Computed values

We ran r2SCAN+rVV10 on a surface O atom (bonded to 2 Hf, and to Hf of the adsorbate; 0.2 Å below the adsorbate-free surface's top heavy atom) beside the adsorbed product of the step O-H* + (O)2Hf(NMe2)2* → (O)3Hf(NMe2)* + HNMe2 (earlier: Hf(NMe2)4 binds at O-H and loses NMe2 as HNMe2, then the grafted group loses NMe2 as HNMe2 to another O-H) on hydroxylated (001) face of monoclinic-phase HfO2 bearing 7.6 bridging OH groups per square nanometer (coverage 0.95 per nm²) (remark: the product may have lower forms) and found that its distance from O to its nearest bonded Hf neighbour is 2.09 Å, its d_max(O–Hf) is 2.11 Å and its O(surface)-Hf(adsorbate) bond distance is 2.08 Å.